Simulation summary

compound & system & method & remark & result \\
\hline
perfect crystal of C11b MoSi2 & pulled normal to (112) at 0 K with the lateral lattice held and no shear, in its smallest cell, which allows no slip, tension positive & DFT (r2SCAN) & - & stress along the loading direction at 15.75% strain 36.9 GPa; stress along the loading direction at 16.5% strain 36.7 GPa; stress along the loading direction at 18% strain 35.8 GPa; stress along the loading direction at 21% strain 31.5 GPa; stress along the loading direction at 24% strain 27.2 GPa \\
interstitial oxygen in the Σ5 (210)[001] symmetrical tilt grain boundary of face-centred cubic Cu & one O atom per 0.14 nm² of boundary, pulled along its normal at 0 K with the lateral lattice held, 30-site bicrystal 3.6 Å across at its narrowest with boundaries 12 Å apart, strain counted from the clean bicrystal's length, tension positive & DFT (r2SCAN) & not fully relaxed; a rearranged structure's, as it has already given way in part & stress along the loading direction at 30.75% strain 9.8 GPa; stress along the loading direction at 31.5% strain 9.9 GPa; stress along the loading direction at 33% strain 10.5 GPa \\
interstitial C at the Σ7 (321)[-111] symmetric tilt grain boundary in bcc W & one C atom per 0.38 nm² of boundary, pulled along its normal at 0 K with the lateral lattice held, 60-site bicrystal 5.5 Å across at its narrowest with boundaries 13 Å apart, strain counted from the clean bicrystal's length, tension positive & DFT (r2SCAN) & not fully relaxed & stress along the loading direction at 21% strain 21.9 GPa \\
fcc Al bicrystal with Σ9 (221)[1-10] symmetric tilt grain boundaries & pulled along its normal at 0 K with the lateral lattice held, 80-site bicrystal 5.6 Å across at its narrowest with boundaries 14 Å apart, 450 eV cutoff, strain counted from the clean bicrystal's length, tension positive & RPBE & - & stress along the loading direction at 0% strain 0.4 GPa; stress along the loading direction at 3% strain 3.0 GPa; stress along the loading direction at 6% strain 4.8 GPa; stress along the loading direction at 9% strain 6.2 GPa; stress along the loading direction at 12% strain 6.6 GPa; stress along the loading direction at 15% strain 7.2 GPa \\
interstitial B at the Σ9 (221)[1-10] symmetric tilt grain boundary in CsCl-type NiAl & one B atom per 0.25 nm² of boundary, pulled along its normal at 0 K with the lateral lattice held, 56-site bicrystal 4.0 Å across at its narrowest with boundaries 14 Å apart, strain counted from the clean bicrystal's length, tension positive & DFT (r2SCAN) & a lower structure of the boundary may exist; a rearranged structure's, as it has already given way in part & stress along the loading direction at 18% strain 15.8 GPa; stress along the loading direction at 21% strain 18.0 GPa; stress along the loading direction at 24% strain 18.6 GPa; stress along the loading direction at 24.75% strain 17.9 GPa; stress along the loading direction at 25.5% strain 17.9 GPa \\
(112)[1-10] symmetric tilt grain boundary in C11b WSi2 & pulled along its normal at 0 K with the lateral lattice held, 42-site bicrystal 4.5 Å across at its narrowest with boundaries 14 Å apart, 450 eV cutoff, strain counted from the clean bicrystal's length, tension positive & RPBE & not fully relaxed & stress along the loading direction at 12% strain 13.1 GPa \\
symmetric tilt grain boundary (10-13)[1-210] in hexagonal close-packed ruthenium & pulled along its normal at 0 K with the lateral lattice held, 44-site bicrystal 2.7 Å across at its narrowest with boundaries 13 Å apart, 450 eV cutoff, strain counted from the clean bicrystal's length, tension positive & DFT (r2SCAN) & - & stress along the loading direction at 0% strain -0.2 GPa; stress along the loading direction at 3% strain 16.0 GPa; stress along the loading direction at 6% strain 28.1 GPa; stress along the loading direction at 9% strain 36.2 GPa; stress along the loading direction at 9.75% strain 37.4 GPa; stress along the loading direction at 10.5% strain 36.1 GPa \\